Calculated properties

Task: estimate the PBEsol result for GePt2SiTi2 [R3m, No. 160] (-1.5% uniaxial deformation along [0001]).
Answer: strain energy per atom 2.881 meV/atom and uniaxial stress (+ tensile, − compressive) -3.550 GPa

Task: estimate the r2SCAN result for F6HfSr [R-3m, No. 166].
Answer: static dielectric constant ε_0 25.4